Calculated properties

TiFe₂BeP [P4/nmm] / r2SCAN+rVV10 / density: 5.71 g/cm³ / energy above competing phases: 65 meV/atom / cohesive energy: 5.05 eV/atom / states at Fermi level: 0.52 per eV per atom
BaMnBeAs₂ [P4/nmm], transition: Néel / r2SCAN+rVV10 fit to orders, Monte Carlo / Néel temperature by the fit to orders: 495 K
La₂NiVO₆ [R3̄] / r2SCAN+U / energy of formation: -2.99 eV/atom
Ca₂Pt₆B₃ [P6̄m2] / r2SCAN / density: 13.07 g/cm³ / cohesive energy: 5.87 eV/atom / states at Fermi level: 0.31 per eV per atom
SrPt2As2 [I4/mmm] / r2SCAN / density: 10.13 g/cm³ / energy above competing phases: 178 meV/atom / cohesive energy: 4.52 eV/atom / states at Fermi level: 0.39 per eV per atom
KAs4O6F [C2/m] / r2SCAN+rVV10 / theoretical least direct gap: 3.56 eV
ScCoNiH₆ [P6̄m2] / r2SCAN / density: 4.57 g/cm³ / cohesive energy: 3.29 eV/atom / states at Fermi level: 0.31 per eV per atom
MgAl₂Se₄ [R3̄m] / r2SCAN / theoretical least direct gap: 1.73 eV